First-principles data

Compound, Case, Functional, Remark, Result
amorphous SiO2 with 4.1 OH per nm², "reaction O-H* + Ru(cymene)(chd) → O-Ru(cymene)(chd·H)* (Ru(cymene)(chd) = (1,3-cyclohexadiene)(p-cymene)ruthenium) at a full inhibitor layer of acetic acid (bound by AcOH + OH* → C2H3O2* + H2O; 3.4 per nm²), less one molecule per cell,, 1.45 nm² cell, gas at 10 Pa", transition-state theory on optB88-vdW//r2SCAN+rVV10, "not checked against measurements; an unconfirmed saddle; one patch of a glass that a learned potential made; the product can fall back, so it assumes a further step that takes 1 s; the slab has a lower form; with estimated vibrations", "log10 of the net rate per site in s⁻¹, ignoring competing reactions (150 °C) -9.7; log10 of the net rate per site in s⁻¹, ignoring competing reactions (250 °C) -11.0; log10 of the net rate per site in s⁻¹, ignoring competing reactions (350 °C) -11.8"
amorphous HfO2 with 6.7 OH/nm², "reaction [C6H5N]H* + Hf(NMe2)4 → [C6H5N]Hf(NMe2)3* + HNMe2 (Hf(NMe2)4 = tetrakis(dimethylamido)hafnium) at a full inhibitor layer of aniline (bound by aniline + OH* → C6H6N* + H2O; 4.2 per nm²), 1.19 nm² cell, gas at 10 Pa", transition-state theory on ωB97M-V//r2SCAN+rVV10, not checked against measurements; a higher saddle may lie on the way; an unconfirmed saddle; one patch of a glass that a learned potential made; with estimated vibrations, "log10 of the net rate per site in s⁻¹, ignoring competing reactions (150 °C) -18.0; log10 of the net rate per site in s⁻¹, ignoring competing reactions (250 °C) -15.7; log10 of the net rate per site in s⁻¹, ignoring competing reactions (350 °C) -14.2"
bare (110) face of tungsten, "reaction HfCp(NMe2)3 → C11H22HfN3* + H* (by C-H scission; HfCp(NMe2)3 = (cyclopentadienyl)tris(dimethylamido)hafnium) at a full inhibitor layer of acetic acid (bound by AcOH → C2H3O2* + ½ H2; 7.4 per nm²), less one molecule per cell,, 1.48 nm² cell, gas at 10 Pa", transition-state theory on r2SCAN+rVV10, "not checked against measurements; a product has no bond to the surface, and might desorb; assumes that the H is carried off; with estimated vibrations", "log10 of the net rate per site in s⁻¹, ignoring competing reactions (150 °C) -28.7; log10 of the net rate per site in s⁻¹, ignoring competing reactions (250 °C) -24.6; log10 of the net rate per site in s⁻¹, ignoring competing reactions (350 °C) -21.8"
bare (0001) face of ruthenium, "reaction Hf(OtBu)4 → Hf(OtBu)3* + OtBu* (Hf(OtBu)4 = tetrakis(tert-butoxo)hafnium) at a full inhibitor layer of acetylacetone (enol) (bound by Hacac → C5H7O2* + ½ H2; 2.5 per nm²), 1.57 nm² cell, gas at 10 Pa", transition-state theory on optB88-vdW//r2SCAN+rVV10, "not checked against measurements; an unconfirmed saddle; the inhibitors move aside, over an unknown barrier; the product can fall back, so it assumes a further step that takes 1 s; with estimated vibrations", "log10 of the net rate per site in s⁻¹, ignoring competing reactions (150 °C) -18.2; log10 of the net rate per site in s⁻¹, ignoring competing reactions (250 °C) -15.9; log10 of the net rate per site in s⁻¹, ignoring competing reactions (350 °C) -15.9"
amorphous Si3N4 with 4.3 NH2 and 4.3 NH per nm², "reaction N-H* + Ru(EtCp)2 → N-Ru(EtCp)* + EtCpH (Ru(EtCp)2 = bis(ethylcyclopentadienyl)ruthenium), 1.16 nm² cell, gas at 10 Pa", transition-state theory on r2SCAN+rVV10, this method missed its lab check on sticking probabilities; a higher saddle may lie on the way; a lower path may exist; crowded by its periodic images; its edge-sharing tetrahedra may be unusually reactive; one patch of a glass that a learned potential made; the slab has a lower form, "log10 of the net rate per site in s⁻¹, ignoring competing reactions (150 °C) -20.0; log10 of the net rate per site in s⁻¹, ignoring competing reactions (250 °C) -16.4; log10 of the net rate per site in s⁻¹, ignoring competing reactions (350 °C) -14.0; log10 of the net rate per site in s⁻¹, ignoring competing reactions (450 °C) -12.2"
amorphous Al2O3 with 7.2 OH/nm², "reaction [C2H5O]* + Mo(cht)(CO)3 → [C2H5O]Mo(cht)(CO)2* + CO (Mo(cht)(CO)3 = tricarbonyl(cycloheptatriene)molybdenum) at a full inhibitor layer of ethanol (bound by EtOH + OH* → C2H5O* + H2O; 5.4 per nm²), less one molecule per cell,, 1.11 nm² cell, gas at 10 Pa", transition-state theory on optB88-vdW//r2SCAN+rVV10, "not checked against measurements; a spectator ligand has slipped on or left its metal; from a constrained structure, not a true saddle; one patch of a glass that a learned potential made; the slab has a lower form; with estimated vibrations", "log10 of the net rate per site in s⁻¹, ignoring competing reactions (150 °C) -6.0; log10 of the net rate per site in s⁻¹, ignoring competing reactions (250 °C) -5.3; log10 of the net rate per site in s⁻¹, ignoring competing reactions (350 °C) -4.8"